Simulation summary

## HfO₂:N in the monoclinic P21/c phase, N on 3.12% of the anion sublattice, compensating V_O on 1.56% of sites, epitaxially matched to polar-phase (111) at 0% in-plane biaxial strain, oriented to minimize its own energy, Hf₃₂O₆₁N₂ cell
GGA-PBEsol results
remark: not checked against measurements; the monoclinic phase is strongly distorted
shortest edge of the pseudocubic cell: 5.057 Å
middle edge of the pseudocubic cell: 5.160 Å
longest edge of the pseudocubic cell: 5.377 Å

## (Al, Sc)-codoped Pbcn HfO₂ with 3.12% Al and 3.12% Sc on the cation sublattice and 1.56% compensating vacancies on the O sublattice, fully relaxed, single Hf₃₀AlScO₆₃ SQS
r²SCAN results
remark: not checked against measurements
shortest edge of the pseudocubic cell: 4.902 Å
middle edge of the pseudocubic cell: 5.210 Å
longest edge of the pseudocubic cell: 5.717 Å

## nonpolar orthorhombic Pbcn polymorph of Hf₀.₅Zr₀.₅O₂ at an Pb cation fraction of 3.12% and a compensating O-vacancy site fraction of 1.56%, fully relaxed, single Zr₁₆Hf₁₅PbO₆₃ SQS
r²SCAN results
remark: not checked against measurements
shortest edge of the pseudocubic cell: 4.958 Å
middle edge of the pseudocubic cell: 5.235 Å
longest edge of the pseudocubic cell: 5.726 Å

## polar orthorhombic HfO₂ (space group Pca2₁), on a (101) polar-phase template at 0% epitaxial strain, each phase in its own minimum-energy orientation
LDA results
remark: not checked against measurements
shortest edge of the pseudocubic cell: 4.977 Å
middle edge of the pseudocubic cell: 4.997 Å
longest edge of the pseudocubic cell: 5.182 Å

## tetragonal (P42/nmc) Hf0.25Zr0.75O2 with uncompensated vacancies on 4.69% of the O sites, stress-free, one quasi-random Zr24Hf8O61 cell
GGA-PBEsol results
remark: not checked against measurements
shortest edge of the pseudocubic cell: 5.053 Å
middle edge of the pseudocubic cell: 5.061 Å
longest edge of the pseudocubic cell: 5.157 Å

## non-polar orthorhombic (Pbcn) HfO2 with Gd on 6.25% of the cation sites and Nb on 6.25% of the cation sites, stress-free, one quasi-random Hf28Gd2Nb2O64 cell
GGA-PBEsol results
remark: not checked against measurements
shortest edge of the pseudocubic cell: 4.933 Å
middle edge of the pseudocubic cell: 5.203 Å
longest edge of the pseudocubic cell: 5.716 Å

## Sn-doped monoclinic Hf₀.₅Zr₀.₅O₂ (P21/c) with 6.25% of cation sites substituted, fully relaxed, single Hf₁₅Zr₁₅Sn₂O₆₄ SQS
GGA-PBEsol results
remark: not checked against measurements
shortest edge of the pseudocubic cell: 5.113 Å
middle edge of the pseudocubic cell: 5.188 Å
longest edge of the pseudocubic cell: 5.291 Å

## t-Hf₀.₅Zr₀.₅O₂:Y (P42/nmc) with 6.25% Y on the cation sublattice and 1.56% charge-compensating V_O on the O sublattice, fully relaxed, single Hf₁₅Zr₁₅Y₂O₆₃ SQS
LDA results
shortest edge of the pseudocubic cell: 5.032 Å
middle edge of the pseudocubic cell: 5.043 Å
longest edge of the pseudocubic cell: 5.088 Å

## O-deficient, Sr-doped monoclinic HfO₂ (P21/c), 3.12% of cation sites holding Sr and 1.56% of O sites empty for charge neutrality, on a (111) polar-phase template at 0% epitaxial strain, in its own energetically favored orientation, one Hf₃₁SrO₆₃ quasirandom configuration
LDA results
remark: not checked against measurements; the monoclinic phase is strongly distorted
shortest edge of the pseudocubic cell: 5.021 Å
middle edge of the pseudocubic cell: 5.120 Å
longest edge of the pseudocubic cell: 5.341 Å

## Lu/Nb co-doped orthorhombic Pbcn HfO₂ with 6.25% Lu and 6.25% Nb on the cation sites, fully relaxed, single Hf₂₈Lu₂Nb₂O₆₄ SQS
LDA results
remark: not checked against measurements
shortest edge of the pseudocubic cell: 4.887 Å
middle edge of the pseudocubic cell: 5.148 Å
longest edge of the pseudocubic cell: 5.648 Å

## Ti-substituted Pbca HfO₂ (antipolar orthorhombic), Ti/(all cations) = 6.25%, on a (111) polar-phase template at +3% epitaxial strain, in its own energetically favored orientation, one Hf₃₀Ti₂O₆₄ quasirandom configuration
GGA-PBEsol results
remark: not checked against measurements
shortest edge of the pseudocubic cell: 5.048 Å
middle edge of the pseudocubic cell: 5.089 Å
longest edge of the pseudocubic cell: 5.272 Å

## O-deficient, Sc-doped monoclinic ZrO₂ (P21/c), 6.25% of cation sites holding Sc and 1.56% of O sites empty for charge neutrality, on a (111) polar-phase template at +1% epitaxial strain, in its own energetically favored orientation, one Zr₃₀Sc₂O₆₃ quasirandom configuration
GGA-PBEsol results
remark: not checked against measurements
shortest edge of the pseudocubic cell: 4.943 Å
middle edge of the pseudocubic cell: 5.091 Å
longest edge of the pseudocubic cell: 5.308 Å